According to PBEsol, CuFeCoSnGe (space group Pmma) (spins up-up-down-down) has a mean distance to the nearest neighbour of 2.465 Å.
According to PBEsol, BaAgBi (space group P6₃/mmc) (+3% biaxial strain in the (11-20) plane, other dimensions held) has a mean distance to the nearest neighbour of 3.147 Å, a shortest distance from Ba to its first shell of neighbours of 3.695 Å and a longest distance from Ba to its first shell of neighbours of 3.768 Å.
According to r2SCAN+D3(BJ), SnPt₂S₂Se₄ (space group P3m1) (+2.4% uniaxial strain along [1-100], other dimensions held) has a mean distance to the nearest neighbour of 2.531 Å, a shortest distance from Sn to its first shell of neighbours of 2.592 Å and a longest distance from Sn to its first shell of neighbours of 2.705 Å.
According to r2SCAN, Ba₂YZrO₆ (space group C2/m) (+2.25% biaxial strain in the (010) plane, other dimensions held) has a mean distance to the nearest neighbour of 2.278 Å, a shortest distance from Zr to its first shell of neighbours of 2.114 Å and a longest distance from Zr to its first shell of neighbours of 2.133 Å.
According to r2SCAN, PtPdGeSi (space group Pm) (+2% uniaxial strain along [001], other dimensions held) has a mean distance to the nearest neighbour of 2.468 Å, a shortest distance from Pt to its first shell of neighbours of 2.405 Å and a longest distance from Pt to its first shell of neighbours of 3.077 Å.
At the r2SCAN level, HfNbGaC (space group P6̄m2) (on the lattice of TiNbGaC) shows a mean distance to the nearest neighbour of 2.325 Å and a mean distance from the Hf site to its 3 nearest neighbours of 2.192 Å.
At the HSE06 level, La₃CuZrS₇ (space group P6₃) (+2.4% biaxial strain in the (10-10) plane, other dimensions held) shows a mean distance to the nearest neighbour of 2.480 Å, a shortest distance from Zr to its first shell of neighbours of 2.397 Å and a longest distance from Zr to its first shell of neighbours of 2.495 Å.
At the r2SCAN level, Sr₂Co₂GeSi (space group P4mm) (on the lattice of Sr2Rh2GeSi) shows a mean distance to the nearest neighbour of 2.627 Å and a mean distance from the Co site to its 4 nearest neighbours of 2.332 Å.
According to r2SCAN, CoTiAl₆ (space group P6̄m2) (on the lattice of CoCuAl6) has a mean distance to the nearest neighbour of 2.407 Å and a mean distance from the Ti site to its 11 nearest neighbours of 2.650 Å.
According to r2SCAN, NbSi₂O₆ (space group P3̄1m) (on the lattice of NbGe2O6) has a mean distance to the nearest neighbour of 1.877 Å and a mean distance from the Si site to its 6 nearest neighbours of 1.843 Å.
At the r2SCAN+D3(BJ) level, C₂I₄O₂Pt₂ (space group C2/c) (-2.25% biaxial strain in the (001) plane, other dimensions held) shows a mean distance to the nearest neighbour of 1.878 Å, a shortest distance from Pt to its first shell of neighbours of 1.845 Å and a longest distance from Pt to its first shell of neighbours of 1.845 Å.
At the r2SCAN level, K₂VCl₅Br (space group I4mm) (on the lattice of Tl2VCl5Br) shows a mean distance to the nearest neighbour of 2.581 Å and a mean distance from the K site to its 12 nearest neighbours of 3.486 Å.